Calculated properties

oxygen vacancy with incorporated hydrogen near the interface between amorphous HfO2 and the amorphous SiO2 beneath it (2.0 Å into the amorphous HfO2 from interface 1) was studied in HISS (remark: one site in one model; a metastable level in HSE06; the passivant doesn't stay bonded at the defect; a nearby site is lower; a lower state of another sort isn't counted; includes a wider rearrangement of the stack; the same calculation in HSE06 missed its lab check), where its transition level above valence band of amorphous HfO2 (+3/+2) equals 4.68 eV.

Within r2SCAN+rVV10, Mn cluster with 5 atoms on a free-standing MoS2 single layer containing V_S at one in 16 top S sites (unreacted with the surface) (remark: this method missed its lab check; rests on an intact structure that is metastable against reacting with the surface; the flat form isn't level) is found to have an energy of the heaped or upright form less the flat-lying form of 0.04 eV.

the reaction CH3C(CH)CH3* → CH3C(C)CH3* + H* on Al-terminated D023-ZrAl3(110) was studied in harmonic transition-state theory on r2SCAN+rVV10//rev-vdW-DF2 (remark: the same calculation in rev-vdW-DF2 missed its lab check on barriers), where its log10 of the forward rate constant in s⁻¹ (200 °C) equals 4.1, its log10 of the forward rate constant in s⁻¹ (300 °C) equals 5.6, its log10 of the forward rate constant in s⁻¹ (400 °C) equals 6.7 and its log10 of the backward rate constant in s⁻¹ (300 °C, per site at unit coverages) equals 8.1.

An O atom (bonded to 4 In at 2.07 to 2.30 Å) in amorphous In-Ga-Zn oxide (In:Ga:Zn = 10:1:1) (defect-free, quenched sample 5) was studied in HSE06 on r2SCAN geometries (remark: such values missed their lab check; a learned potential made the glass), where its quadrupole coupling C_Q of ¹⁷O equals -2.77 MHz.

Within HSE06 on r2SCAN geometries, an O atom (bonded to 1 In, 2 Ga and 1 Zn; 2.83 Å from the defect) at an O vacancy holding one H (charge -1; as H on metal; the missing O was bonded to 1 In and 2 Zn; nearest metals Zn at 1.6 Å, Zn at 1.8 Å, In at 1.8 Å, In at 2.8 Å and Zn at 2.8 Å) in amorphous mixed oxide of indium, gallium and zinc in the atomic proportions 1:1:4 (remark: such values missed their lab check; a learned potential made the glass; metals trap two of the electrons, and in HSE06 such forms are almost never as stable as charge +1) is found to have a quadrupole coupling C_Q of ¹⁷O of 3.81 MHz.

a near-interface Ga-O bond (regular, non-defective) in the Al2SiO5/GaN(0001) stack (0.1 Å into the amorphous Al2SiO5 from interface 1, the Ga face, (0001), of GaN against Al2SiO5, total charge 0, reaction: Ga-O + H2 → Ga-H + H-O) was studied in RPBE (remark: one path at one site in one model; the products have a lower arrangement; not checked against measurements), where its reverse barrier equals 0.16 eV and its reaction energy (final less initial state) equals 1.10 eV.

Within r²SCAN, the metal atom (of those within 4 Å) whose 1s level changes most at an O vacancy (charge +2) in amorphous gallium zinc oxide with an atomic Ga:Zn ratio of 1:1 (remark: such values missed their lab check; a learned potential made the glass; most sites include a lasting rearrangement of the glass) is found to have a size of the quadrupole coupling C_Q of ⁶⁷Zn (mean over 27 sites where that is Zn) of 32.7 MHz, a size of the quadrupole coupling C_Q of ⁶⁷Zn (lowest of 27 sites where that is Zn) of 9.3 MHz, a size of the quadrupole coupling C_Q of ⁶⁷Zn (highest of 27 sites where that is Zn) of 55.6 MHz, a scatter (1σ) of the size of the quadrupole coupling C_Q of ⁶⁷Zn (over 27 sites where that is Zn) of 14.2 MHz, a size of the quadrupole coupling C_Q of ⁶⁷Zn (mean over the 7 sites where it's bonded to 3 O) of 51.9 MHz and a size of the quadrupole coupling C_Q of ⁶⁷Zn (mean over the 20 sites where it's bonded to 4 O) of 26.0 MHz.

the reactant complex of the gas-phase ligand exchange Nb(CH3)3Cl2 + BH3 → NbH(CH3)2Cl2 + BH2CH3 (singlet) was studied in r2SCAN-D4//ωB97X-D3(BJ) (remark: not checked against measurements), where its enthalpy at 298 K relative to the separated reactants equals -87.9 kJ/mol.

The band of the antisymmetric C-H stretch of CH3 bonded to N (the highest in wavenumber of 3 such; 2 modes per cell) at the reacting site after the step SiMe2(NMe2)2 → SiMe2(NMe2)* + NMe2* on clean (-111) facet of m-HfO2 (1.3 nm² cell) was studied in rev-vdW-DF2 (remark: the product may have lower forms), where its mean length of the stretching bonds equals 1.098 Å.

Within LAK with a full core hole on r2SCAN geometries, an O atom (neighbours Zn at 1.94 Å (which has 3 O), Zn at 2.00 Å (4 O), Zn at 2.00 Å (4 O), Zn at 2.09 Å (4 O); 2.35 Å from the defect) at an O vacancy (charge +2; the missing O was bonded to 4 Zn; nearest metals Zn at 2.0 Å, Zn at 2.4 Å, Zn at 2.4 Å, Zn at 2.5 Å and Zn at 3.2 Å) in amorphous indium zinc oxide with an atomic In:Zn ratio of 1:5 (1 eV broadening, energy scale calibrated to ZnO's measured peak) (remark: not checked against measurements; a learned potential made the glass; includes a lasting rearrangement of the glass) is found to have a peak cross-section of the O K-edge absorption (1st of 3 peaks) of 0.94 Mb, a peak cross-section of the O K-edge absorption (2nd of 3 peaks) of 0.82 Mb and a peak cross-section of the O K-edge absorption (3rd of 3 peaks) of 0.44 Mb.

the C_Si defect near the polar-face SiO2/4H-SiC interface (1.3 Å into the amorphous SiO2 from interface 1, the Si face, (0001), of 4H-SiC against SiO2, at a site bonded to 4 O) was studied in HISS (remark: one site in one model; shallow levels aren't counted), where its stable charge across the gap of 4H-SiC equals 0.00 e.

Within r2SCAN ΔSCF on r2SCAN+rVV10 geometries, a surface O atom (bonded to 2 Ga, and to Hf of the adsorbate; 0.1 Å below the adsorbate-free surface's top heavy atom) beside intact adsorbed HfCl4 on clean β-Ga2O3(010) surface (coverage 0.73 per nm²) (remark: its lab check passed, but had no case like this; the surface is metastable, as it has a lower form; at best metastable, as a reacted form is lower; a bond of the surface opens) is found to have a core-level O 1s binding energy (from the vacuum level of the adsorbate-free surface, calibrated to one measured line) of 536.78 eV, a core-level O 1s binding-energy shift (relative to the substrate's own line) of 0.44 eV, an initial-state part of the O 1s shift (relative to the substrate's own line) of 0.56 eV and a final-state (screening) part of the O 1s shift (relative to the substrate's own line) of -0.12 eV.

Within RPBE//r2SCAN+rVV10, the etch step *SnF + *O + HF(g) + H2O(g) → *SnF-F + *O-H + H2O(g), where F is shared with Sn and Sn (HF splitting its H-F bond over SnF and O, with H2O as the proton's relay) on fluorine-covered rutile SnO2(110) slab with 4.7 atop and 4.7 bridge-site F atoms per nm² (1.29 nm² cell) (remark: not checked against measurements; a barrierless path may exist; a higher saddle may lie on the way; sensitive to the slab's thickness; the products lie above the transition state; the saddle covers only a later part of the step) is found to have an activation barrier (from the start of the path) of 0.28 eV and a transition-state energy (relative to the separated reactants) of 0.05 eV.

inward diffusion of N at the Ni/Si-terminated NiSi(010) surface (axes b < a < c, the most weakly bound atom of an adsorbed layer of 10.4 N atoms/nm² (6 per cell), with the others left on the surface, from its most stable site on the surface to that up to 2.15 Å deep) was studied in RPBE on rescaled rev-vdW-DF2 geometries (remark: not checked against measurements; a lower route may have been missed; the saddle leads to a state with a displaced host atom), where its overall barrier (without zero-point energy) equals 1.54 eV.

Within rev-vdW-DF2//r2SCAN+rVV10, the removal of one surface atom as H2O(g) on hydroxylated α-Al2O3(1-102), with 4.1 terminal OH and 4.1 bridging OH per nm², after adsorbing 1.6 HF per nm² (1.22 nm² cell) (remark: not checked against measurements; an upper bound; the starting surface has a lower form) is found to have a removal energy (at the easiest site found, with any ligands taken from the surface) of 1.71 eV.

Within r²SCAN, a freestanding nanowire (growth direction [001], diameter 0.84 nm) of RhSi in Pnma, No. 62 (26 atoms per repeat, as Rh13Si13, 300 K, current along the wire, by projection on atomic spheres) (remark: partly reconstructed from the ideal cut) is found to have a share of the ballistic conductance (on the undercoordinated atoms) of 80.0 %.

a silicon adatom on silver (110) was studied in transition-state theory on RPBE with r2SCAN+rVV10's prefactor (remark: the same calculation in r2SCAN+rVV10 missed its lab check on barriers), where its rate per path of hopping in the second easiest direction (25 °C) equals 1.2e-06 s⁻¹, its rate per path of hopping in the second easiest direction (100 °C) equals 0.0059 s⁻¹, its rate per path of hopping in the second easiest direction (250 °C) equals 98 s⁻¹ and its rate per path of hopping in the second easiest direction (400 °C) equals 21000 s⁻¹.

A Se substitutional (SeC) in C in Fd-3m, No. 227 (charge +1, spin 1/2, about Cs symmetry, nucleus: Se with 4 C at 1.79 to 1.84 Å, part of the defect and with the most spin) was studied in r2SCAN on HSE06 geometries, where its net spin on the atom (in its Voronoi cell) equals 0.241 electrons.

Within rev-vdW-DF2, Hf(NH3)Cp2 adsorbed on Hf/N-terminated HfN(100) (remark: some starts fell apart, so it may be short-lived) is found to have a net Bader charge on the adsorbate of -1.27 e, a work function change on adsorption (one adsorbate per 1.54 nm²) of -0.21 eV and a highest harmonic wavenumber of the adsorbate of 3403 cm-1.

Within TASK on r2SCAN+rVV10 geometries, 2H-MoSe2 (space group P63/mmc) doped with 2.0×10²¹ cm⁻³ fluorine occupying 6.25% of the selenium sites (bulk layered crystal, periodic array of neutral dopants, at the undoped r2SCAN+rVV10 lattice, site symmetry m, no spin-orbit coupling) (remark: not checked against measurements; another form is close in energy, and other methods may prefer it) is found to have a shift on doping of the fourth-lowest level into which the conduction band edge splits (majority spin) of 0.157 eV and a spectral weight of the fourth-lowest level into which the conduction band edge splits (majority spin) of 25 %.

Si-N cleavage by aqueous HO2⁻ (O-O bond preserved) in a Si(CH2SiH3)(OH)2-NHSiH3 cluster representing SiCN (3 further explicit waters, etchant at 1 mol/L, associative path) was studied in ωB97M-V/SMD//B3LYP-D4 (remark: this method missed its lab check; the change with temperature is unreliable; ωB97M-V's Si-N barriers are far below those from measured etch rates), where its Gibbs energy barrier at 80 °C (largest rise from the reactants or any minimum reached first) equals 63.6 kJ/mol and its log10 of the Eyring rate per bond in s⁻¹ (80 °C, 1 mol/L of etchant) equals 3.5.

The ligand transfer F* + SnCl4 → Cl* + SnFCl3, which hands Cl to a top Mg atom (originally bonded to 5 F) on MgF2(110) (1.58 nm² cell) was studied in RPBE//r2SCAN+rVV10 (remark: r2SCAN+rVV10 missed its lab check on barriers; a higher saddle may lie on the way; a lower path may exist; the saddle may be that of another motion), where its activation barrier (from the adsorbed state) equals 0.68 eV, its transition-state energy (relative to the separated reactants) equals 0.97 eV and its reverse barrier (from the adsorbed products) equals -0.07 eV.

An In atom (with a share of the trapped electrons; neighbours O at 2.11, 2.13, 2.26, 2.42 and 2.47 Å; nearest metal In at 2.79 Å; 2.28 Å from the defect) at an O vacancy holding one H (charge -1; as H on metal; the missing O was bonded to 3 In and 1 Zn; nearest metals In at 1.8 Å, In at 2.1 Å, Zn at 2.2 Å, In at 2.3 Å and Ga at 3.2 Å) in amorphous mixed oxide of indium, gallium and zinc in the atomic proportions 2:1:1 was studied in r²SCAN (remark: a learned potential made the glass; it may ionize in a larger cell; metals trap two of the electrons, and in HSE06 such forms are almost never as stable as charge +1), where its gain of s electrons in the atom's sphere (relative to the same atom without the defect) equals 0.13.

Within optB88-vdW//rev-vdW-DF2, the loss of one H atom from adsorbed CHCHCHCHCCHCH to the Rh(100) surface, leaving CHCHCCHCHCHC* and H* (remark: the same calculation in rev-vdW-DF2 missed its lab check) is found to have an activation barrier from the adsorbed reactant of 0.67 eV.